First-principles data

Q: What does r²SCAN+rVV10 give for a polar o-phase (Pca21) HfO2 (011) film with 4 layers of metal ions and vacuum on both sides (P_s along c, 1 × (OH⁻ on the + face, H⁺ on the − face) adsorbed per cell of area 37 Å²) (remark: not checked against measurements)?
A: The mean bond length of oxygen with 2 cation neighbours on the negatively polarised face is 2.03 Å, the average Bader charge of O bonded to 2 cations at the negative polar face is -1.30 e, the mean bond length of oxygen with 3 cation neighbours on the negatively polarised face is 2.11 Å, the average Bader charge of O bonded to 3 cations at the negative polar face is -1.31 e, the mean distance from OH to its 2 neighboring cations at the surface with negative polarization charge is 2.20 Å and the mean Bader charge of μ_2-OH on the face at the negative end of the polarization is -0.71 e.

Task: estimate the r²SCAN+rVV10 result for a free-standing (001)-oriented anatase TiO2 film (I41/amd, 5 cation layers thick) (before adsorption) (remark: not checked against measurements).
Answer: mean surface M–(μ_2-O) bond distance 1.97 Å, Bader partial charge averaged over surface oxygen atoms bridging 2 cations -1.09 e, mean surface M–(μ_3-O) bond distance 1.94 Å and Bader partial charge averaged over surface oxygen atoms bridging 3 cations -1.19 e

Q: What does r²SCAN+rVV10 give for a polar o-phase (Pca21) ZrO2 (110) film with 8 layers of metal ions and vacuum on both sides (polar axis along c, in-plane lattice parameters relaxed, areas refer to the as-cut cell, clean surfaces) (remark: not checked against measurements)?
A: The mean surface M–(μ_2-O) bond distance is 2.01 Å, the Bader partial charge averaged over surface oxygen atoms bridging 2 cations is -1.26 e, the mean surface M–(μ_3-O) bond distance is 2.12 Å and the Bader partial charge averaged over surface oxygen atoms bridging 3 cations is -1.32 e.

Q: What does r²SCAN+rVV10 give for an isolated slab with 3 metal-atom layers built from bulk P21/c Hf0.5Zr0.5O2 in the (010) orientation (Hf planes alternating with Zr planes, no capping or adsorbates) (remark: not checked against measurements; it may have no barrier to the lower form; only metastable)?
A: The average bond length of 2-fold coordinated O at the surface with the higher vacuum level is 2.00 Å, the average net Bader charge of O with 2 cation neighbors at the face with the higher E_vac is -1.25 e, the average bond length of 3-fold coordinated O at the surface with the higher vacuum level is 2.14 Å, the average net Bader charge of O with 3 cation neighbors at the face with the higher E_vac is -1.30 e, the average bond length of 4-fold coordinated O at the surface with the higher vacuum level is 2.23 Å and the average net Bader charge of O with 4 cation neighbors at the face with the higher E_vac is -1.35 e.

Task: estimate the r²SCAN+rVV10 result for a freestanding rutile-type SnO2 (P42/mnm) nanosheet with (101) faces and a thickness of 6 cation layers (in-plane lattice constants optimized, areas taken before relaxation, unpassivated) (remark: not checked against measurements).
Answer: mean surface M–(μ_2-O) bond distance 1.98 Å, Bader partial charge averaged over surface oxygen atoms bridging 2 cations -1.20 e, mean surface M–(μ_3-O) bond distance 2.11 Å and Bader partial charge averaged over surface oxygen atoms bridging 3 cations -1.27 e

Task: estimate the r²SCAN+rVV10 result for an unsupported ultrathin film of alpha-phase Ga2O3 (corundum, R-3c) consisting of 7 cation layers parallel to (01-12) (5.0 x 5.0 x 13.4 Å reference cell for hkl, uncovered surfaces) (remark: not checked against measurements).
Answer: average bond length of 2-fold coordinated O at the surface with the higher vacuum level 1.80 Å, average net Bader charge of O with 2 cation neighbors at the face with the higher E_vac -1.16 e, average bond length of 3-fold coordinated O at the surface with the higher vacuum level 1.91 Å and average net Bader charge of O with 3 cation neighbors at the face with the higher E_vac -1.26 e

Q: What does r²SCAN+rVV10 give for an unsupported ultrathin film of alpha-phase Al2O3 (corundum, R-3c) consisting of 5 cation layers parallel to (01-12) (4.8 x 4.8 x 13.0 Å reference cell for hkl, uncovered surfaces) (remark: not checked against measurements)?
A: The average bond length of 2-fold coordinated O at the surface with the higher vacuum level is 1.71 Å, the average net Bader charge of O with 2 cation neighbors at the face with the higher E_vac is -1.60 e, the average bond length of 3-fold coordinated O at the surface with the higher vacuum level is 1.81 Å and the average net Bader charge of O with 3 cation neighbors at the face with the higher E_vac is -1.66 e.